Calculated properties

Compound  Case  Theory  Remark  Result
the reaction H2* + F* → HF* + H* on Rh(111) precovered with 11.9 F per nm²  1.01 nm² cell  harmonic transition-state theory on RPBE//rev-vdW-DF2  -  log10 of the forward rate constant in s⁻¹ (200 °C, per site at unit coverages) 11.4; log10 of the forward rate constant in s⁻¹ (300 °C, per site at unit coverages) 11.6; log10 of the forward rate constant in s⁻¹ (400 °C, per site at unit coverages) 11.7
reaction MoF6* + Si* -> MoF5* + SiF* on silicon-terminated Mo3Si(110) precovered with 8.9 Si/nm²  surface cell area 1.35 nm²  harmonic transition-state theory on rev-vdW-DF2  this method missed its lab check on clean surfaces' barriers; the barrier may be far too high, as the path may not begin at the reactant's lowest pose; the barrier may be too low, as DFT didn't follow the whole path; DFT didn't follow the whole path; may be too fast, as any rise to the separated fragments isn't counted  log10 of the forward rate constant in s⁻¹ (200 °C, per site at unit coverages) 0.9; log10 of the forward rate constant in s⁻¹ (300 °C, per site at unit coverages) 3.1; log10 of the forward rate constant in s⁻¹ (400 °C, per site at unit coverages) 4.5
dissociation of H from adsorbed BH2OC(CF3)(CHC(CF3)(O)), leaving BHOC(CF3)(CHC(CF3)(O))* with H* also adsorbed, at Ir(211)  -  harmonic transition-state theory on RPBE//rev-vdW-DF2  a bond is so stretched that an adsorbate may be little more than its pieces; a lower, chelated state may have been missed; the barrier may be far too high, as the path may not begin at the reactant's lowest pose  log10 of the forward rate constant in s⁻¹ (200 °C) 3.7; log10 of the forward rate constant in s⁻¹ (300 °C) 5.2; log10 of the forward rate constant in s⁻¹ (400 °C) 6.3
reaction Ru(C6H6)(chd)* → Ru(cyclo[CH2CHCHCHCHCH])(C6H6)* + H* on Ru(10-15) precovered with 5.9 NH per nm²  1.69 nm² cell, chd: 1,3-cyclohexadiene  harmonic transition-state theory on optB88-vdW//rev-vdW-DF2  the same calculation in rev-vdW-DF2 missed its lab check on clean surfaces' barriers; the layer rearranges into a higher form than its reference, and a lower one may exist; the barrier may be far too high, as the path may not begin at the reactant's lowest pose; the search may have missed a lower arrangement of the layer; DFT didn't follow the whole path; may be too fast, as any rise to the separated fragments isn't counted  log10 of the forward rate constant in s⁻¹ (200 °C) 1.7; log10 of the forward rate constant in s⁻¹ (300 °C) 3.6; log10 of the forward rate constant in s⁻¹ (400 °C) 4.9
surface reaction cyclo[C(CH2CH3)(SiCl)CHCHCHCH](ads) → cyclo[C(CH2CH3)(Si)CHCHCHCH](ads) + Cl(ads) on CoSi2(110) with mixed Co/Si termination  -  harmonic transition-state theory on optB88-vdW//rev-vdW-DF2  the same calculation in rev-vdW-DF2 missed its lab check on barriers  log10 of the forward rate constant in s⁻¹ (200 °C) 6.4; log10 of the forward rate constant in s⁻¹ (300 °C) 7.7; log10 of the forward rate constant in s⁻¹ (400 °C) 8.6; log10 of the backward rate constant in s⁻¹ (300 °C, per site at unit coverages) 8.7
Langmuir–Hinshelwood step (CH3)3CNH2* + O* → CH3C(CH2)(CH3)NH2* + OH* on the (110) surface of Mo precovered with 10.7 O per nm²  surface cell area 1.12 nm²  harmonic transition-state theory on rev-vdW-DF2  this method missed its lab check on clean surfaces' barriers; the layer has a lower arrangement that the search missed; the layer rearranges into a higher form than its reference, and a lower one may exist; may be too fast, as any rise to the separated fragments isn't counted  log10 of the forward rate constant in s⁻¹ (200 °C, per site at unit coverages) -2.9; log10 of the forward rate constant in s⁻¹ (300 °C, per site at unit coverages) -0.2; log10 of the forward rate constant in s⁻¹ (400 °C, per site at unit coverages) 1.6
the reaction H2O* → OH* + H* on Si/Ti-terminated Ti5Si3(0001)  -  harmonic transition-state theory on RPBE//rev-vdW-DF2  the program warned about an electronic state  log10 of the forward rate constant in s⁻¹ (200 °C) 8.8; log10 of the forward rate constant in s⁻¹ (300 °C) 9.4; log10 of the forward rate constant in s⁻¹ (400 °C) 9.8; log10 of the backward rate constant in s⁻¹ (300 °C, per site at unit coverages) -11.4; log10 of the reaction probability per collision from the gas (300 °C) -1.8
SiH3CH3* → SiH2CH3* + H* on F-precovered, Si-terminated tetragonal MoSi2(112) (16.9 F/nm²)  surface cell area 1.24 nm²  harmonic transition-state theory on rev-vdW-DF2  this method missed its lab check on clean surfaces' barriers; the surface itself rearranges; the layer has a lower arrangement that the search missed; the layer rearranges into a higher form than its reference, and a lower one may exist; may include a further rebuilding of the surface; only an estimate, as no saddle converged  log10 of the forward rate constant in s⁻¹ (200 °C) -4.8; log10 of the forward rate constant in s⁻¹ (300 °C) -2.0; log10 of the forward rate constant in s⁻¹ (400 °C) -0.1
the reaction Al(CH3)2Cl* → Al(CH3)Cl* + CH3* on Al-terminated Ni2Al3(10-11)  -  harmonic transition-state theory on r²SCAN+rVV10//rev-vdW-DF2  the same calculation in rev-vdW-DF2 missed its lab check on barriers  log10 of the forward rate constant in s⁻¹ (200 °C) 10.2; log10 of the forward rate constant in s⁻¹ (300 °C) 10.7; log10 of the forward rate constant in s⁻¹ (400 °C) 11.0; log10 of the backward rate constant in s⁻¹ (300 °C, per site at unit coverages) 7.9; log10 of the reaction probability per collision from the gas (300 °C) 0.0
reaction Si3H8* → SiH3SiH2* + SiH3* on the Ni/Si termination of NiSi(111) precovered by iPr-amd at 1.3 per nm²  1.54 nm² cell, iPr-amd: N,N'-diisopropylacetamidinate  harmonic transition-state theory on rev-vdW-DF2  this method missed its lab check on clean surfaces' barriers; an adsorbed state may be short-lived; only a state on top of the layer, and a chemisorbed one may have been missed; it may split as it lands; the layer rearranges into a higher form than its reference, and a lower one may exist  log10 of the forward rate constant in s⁻¹ (200 °C) 6.5; log10 of the forward rate constant in s⁻¹ (300 °C) 7.2; log10 of the forward rate constant in s⁻¹ (400 °C) 7.8
the reaction Ru(Me-amd)2* → Ru(Me-amd)* + Me-amd* on Al/Ru-terminated RuAl(110)  Me-amd: N,N'-dimethylacetamidinate  harmonic transition-state theory on RPBE//rev-vdW-DF2  the barrier may be far too high, as the path may not begin at the reactant's lowest pose  log10 of the forward rate constant in s⁻¹ (200 °C) -4.1; log10 of the forward rate constant in s⁻¹ (300 °C) -0.9; log10 of the forward rate constant in s⁻¹ (400 °C) 1.3; log10 of the backward rate constant in s⁻¹ (300 °C, per site at unit coverages) -9.3
the reaction H2* → 2 H* on Al-terminated Al3Ti(110) precovered with 8.6 I per nm²  1.4 nm² cell  harmonic transition-state theory on optB88-vdW//rev-vdW-DF2  the same calculation in rev-vdW-DF2 missed its lab check on clean surfaces' barriers; the surface itself rearranges; the layer rearranges into a lower form than its reference; the layer has a lower arrangement that the search missed; counts from the reactant's rearranged layer; the top may be too high, as its layer is in a higher form than the reactant's; the search may have missed a lower arrangement of the layer; may include a further rebuilding of the surface; a lower path may have been missed; DFT didn't follow the whole path  log10 of the forward rate constant in s⁻¹ (200 °C) -4.3; log10 of the forward rate constant in s⁻¹ (300 °C) -1.8; log10 of the forward rate constant in s⁻¹ (400 °C) -0.1